Computed values

* CaCd₂P₂ [P3̄m1]: r²SCAN formation energy per atom -0.72 eV per atom
* Cs5V2Se6 [P1]: r²SCAN formation energy per atom -1.27 eV per atom
* calcite-type gallium orthoborate: r²SCAN formation energy per atom -2.33 eV per atom
* TlAgGeTe₃ [Cc]: r²SCAN formation energy per atom -0.11 eV per atom
* Be₂Ge₃O₈ [Pmn2₁]: r²SCAN formation energy per atom -2.14 eV per atom
* In₃Se [R3̄m]: r²SCAN+rVV10 formation energy per atom -0.28 eV per atom
* sodium aluminum hexafluoride [R3]: r²SCAN formation energy per atom -3.39 eV per atom [experiment: Na3AlF6 (cryolite, monoclinic, P21/c): formation enthalpy -3297 kJ/mol (298 K)]
* Be2Ga2O5 [Ima2]: r²SCAN formation energy per atom -2.29 eV per atom
* TaWCN [Pmm2]: r²SCAN formation energy per atom -0.72 eV per atom
* Ta5AlSb2 [I4/mcm]: r²SCAN+rVV10 formation energy per atom -0.20 eV per atom
* Hf₁₁Fe₂₅Ge₁₂ [P4/mmm]: r²SCAN formation energy per atom -0.11 eV per atom
* KNa2Pb3Mg3In3Se12 [Imma], no spin: r²SCAN formation energy per atom -0.99 eV per atom